DFT results

BaAgBiS3 [P21/m] by mTASK => mean electron mass 0.48 m_e
Zn2MgS2Se [I-4m2] by mBJ => mean electron mass 0.27 m_e
RbNaSe [P4/nmm] by vdW-DF-cx => mean electron mass 0.25 m_e
BeNaAs [P-6m2] by TASK => mean electron mass 0.63 m_e